Calculations on a free-standing (001) slab of nonpolar orthorhombic (Pbcn) HfO$_2$ with 8 cation layers (indexed on a 4.9 × 5.7 × 5.2 Å cell, bare) with r²SCAN+rVV10 (remark: this method missed its lab check) yield a change from the bulk in the spacing between cation layers 1 and 2 (counted from the surface, mean of both faces) of -1.5 %, a change from the bulk in the spacing between cation layers 2 and 3 (counted from the surface, mean of both faces) of 1.0 %, a change from the bulk in the spacing between cation layers 3 and 4 (counted from the surface, mean of both faces) of -0.4 % and a change from the bulk in the spacing between cation layers 4 and 5 (counted from the surface, mean of both faces) of 0.4 %.